First-principles data

With r²SCAN, we obtain for orthorhombic RhNbO4 (rhodium niobium oxide) in Cmmm an optical dielectric constant (real part, 633 nm) of 10 and an imaginary part of the relative permittivity at 633 nm of 2.8.
With r²SCAN+rVV10, we obtain for trigonal Ta2CSeS in P3m1 an optical dielectric constant (real part, 633 nm) of 5.5 and an imaginary part of the relative permittivity at 633 nm of 4.9.
With r²SCAN, we obtain for tetragonal Cu-Au compound CuAu3 in I4/mmm an optical dielectric constant (real part, 633 nm) of -8.8 and an imaginary part of the relative permittivity at 633 nm of 6.3.
Calculations on orthorhombic ordered Sr0.5Ca0.5Au in Amm2 with r²SCAN yield an optical dielectric constant (real part, 633 nm) of -5.2 and an imaginary part of the relative permittivity at 633 nm of 6.5.
Calculations on cubic Zr-Fe-Ni-Al compound ZrFeNiAl in F-43m with r²SCAN yield an optical dielectric constant (real part, 633 nm) of 3.2 and an imaginary part of the relative permittivity at 633 nm of 18.
With r²SCAN, we obtain for trigonal AgSnNb2S4 (silver tin niobium sulfide) in P-3m1 an optical dielectric constant (real part, 633 nm) of 4.0 and an imaginary part of the relative permittivity at 633 nm of 11.
Calculations on tetragonal Fe-Zn-Ga compound Fe5ZnGa2 in I4/mmm with r²SCAN yield an optical dielectric constant (real part, 633 nm) of -5.0 and an imaginary part of the relative permittivity at 633 nm of 20.
With r²SCAN, we obtain for Zr6PtSb2 in P-62m an optical dielectric constant (real part, 633 nm) of 1.8 and an imaginary part of the relative permittivity at 633 nm of 21.
With r²SCAN, we obtain for Th4PdPt3 in Pmm2 an optical dielectric constant (real part, 633 nm) of -5.0 and an imaginary part of the relative permittivity at 633 nm of 15.
Calculations on cubic Nb-Co-Rh-Zn compound NbCoRhZn in F-43m with r²SCAN yield an optical dielectric constant (real part, 633 nm) of 16 and an imaginary part of the relative permittivity at 633 nm of 25.
Calculations on tetragonal BaRuSnP (barium ruthenium tin phosphide) in P4/nmm with r²SCAN+rVV10 yield an optical dielectric constant (real part, 633 nm) of -3.8 and an imaginary part of the relative permittivity at 633 nm of 12.
With r²SCAN, we obtain for Rh4Zn3As in P4/mmm an optical dielectric constant (real part, 633 nm) of 5.1 and an imaginary part of the relative permittivity at 633 nm of 22.